First-principles data

tantalum (Im$\bar{3}$m), (001) slab, 16.6 Å thick film / PBE / density of states within about 0.2 eV of the Fermi level: 1.139 states/eV per atom
AgAlSSe (Cc) / PBE / shortest distance between two atoms: 2.288 Å
FeCo2Pt (Pmmm), (110) surface, 8.4 Å film / PBEsol / surface energy: 2.2 J/m2
Mg3ZnO4 (P4/mmm) / HSE06 / computed band gap: 4.3 eV
murashkoite (iron monophosphide), (100) slab, 5.1 Å thick film / r2SCAN (remark: not the ground state; doubtful) / work function: 5.0 eV
RhCo3Ni (Imm2) / PBEsol / formation energy: 0.0 eV/atom
Mo$_2$S$_2$SeTe (P3m1), neutral Te$_{Mo}$ center (next to 6 S), 24-atom supercell / LDA / computed widest gap near the Fermi level: 0.288 eV / computed gap between filled and empty levels: 0.042 eV
WMo$_3$ (R$\bar{3}$m), (0001) slab, 5.5 Å thick film / EAM (force field) / surface energy: 2.9 J/m2
fct iron platinum, (110) slab, 9.5 Å thick film / MACE-MPA-0 (machine-learned potential) / surface energy: 2.0 J/m2
KMgP (P4/nmm), neutral Mg vacancy, 24-atom cell, from the pure elements / SevenNet-l3i5 (machine-learned potential) / formation energy: 2.7 eV
Ge$_4$Si$_3$C (R3m), Sn$_{Si}$ center (site 1 of 3), site fraction 1/12 / vdW-DF-cx (remark: doubtful: it includes the strain energy of another functional's geometry) / substitution energy: -0.8 eV
zinc-blende TiC (F-43m), (110) surface, 6.7 Å film / LDA / electron affinity: 3.7 eV
B1 hafnium nitride, (001) slab, 11.2 Å thick film / PBEsol / work function: 2.3 eV [observed: HfN (Fm-3m): work function 3.7 eV]
L12 Ni$_3$Fe (Pm$\bar{3}$m), (111) slab, 8.2 Å thick film / LDA / density of states within about 0.2 eV of the Fermi level: 0.932 states/eV per atom / spin polarisation near the Fermi level: -66.11 % / largest spin moment on one atom: 2.852 μB
Sn4S7O (P1) / PBE / formation energy: -0.3 eV/atom
NaSi$_2$ (P4$_1$32), (001) slab, 8.0 Å thick film / rSCAN (remark: doubtful: it includes the strain energy of another functional's geometry) / surface energy: 0.6 J/m2
SrAu$_2$O$_4$ (I4$_1$/a), Rb$_{Sr}$ center, site fraction 1/4 / PBEsol / net spin moment of the cell: 0.999 μB / largest spin moment on one atom: 0.064 μB
Cd8Te3Se5 (Cm) / HSE03 / computed band gap: 1.1 eV
Bi$_3$SbSeTe$_5$ (Cm), two-dimensional (2D) nanosheet, 2L / PBE+D3(BJ) / cleavage energy: 0.4 J/m2
W$_3$Cr$_2$MoN$_6$ (R3) / PET-OMat-S (machine-learned potential) / bulk modulus: 350 GPa
MnZnS2 (P3m1), (11-20) surface, 7.7 Å film / PBEsol (remark: not the ground state) / electron affinity: 4.5 eV
CrMoCN (P3m1), (11-20) surface, 4.2 Å film / PBE (remark: doubtful) / work function: 4.3 eV
ZnCdIn4O8 (I-4m2), Ga substituting for In, 1 in 8 / PBEsol (remark: doubtful) / substitution energy: -0.6 eV
Mg$_2$Ti$_3$O$_8$ (C2/m), (100) slab, 9.7 Å thick film / PBE / computed band gap: 3.1 eV